Computed values

We ran r2SCAN meta-GGA on monoclinic Ag8Mg2Sc (space group C2/m) and found that its hyperbolic spectral bandwidth Δ(ħω) is 0.00 eV and its interband ε2 averaged over 800–2500 nm is 47.

When Ti2AgN (space group Cmcm) is calculated with r2SCAN meta-GGA, the hyperbolic spectral bandwidth Δ(ħω) is 0.00 eV and the interband ε2 averaged over 800–2500 nm is 40.

We ran r2SCAN meta-GGA on orthorhombic ZnPd2MgSr2 (space group Ibam) and found that its hyperbolic spectral bandwidth Δ(ħω) is 0.00 eV and its interband ε2 averaged over 800–2500 nm is 37.

We ran r2SCAN meta-GGA on CrCo5P (space group P4/mmm) and found that its hyperbolic spectral bandwidth Δ(ħω) is 0.00 eV and its interband ε2 averaged over 800–2500 nm is 52.